Calculated properties

* AuAgF₆ (P312, #149), neutral vacant F site, supercell of 24 atoms: vdW-DF calculated largest gap near E_F 0.254 eV, calculated energy of the lowest unoccupied state relative to the highest occupied state 0.254 eV